Computed values

## FeNiB2 [Amm2], +2.4% uniaxial strain along [010]
PBE results
calculated band-gap energy: 0.00 eV

## Mn2FeO3 [P-3m1]
RPBE results
total magnetic moment per atom: 0.00 Bohr magnetons per atom

## TiF2Cl2 [Cmmm], -1% biaxial strain in the (010) plane
r2SCAN+D3(BJ) results
a: 3.846 Å
lattice constant b: 14.93 Å
cell parameter along the c axis: 3.843 Å
crystal density: 2.360 g/cm³
average nearest-neighbor distance: 2.045 Å
minimum first-shell distance around Ti: 1.921 Å

## TiWO5 [I4mm]
vdW-DF-cx results
remark: doubtful
hole effective mass (harmonic mean over directions): 1.455 m0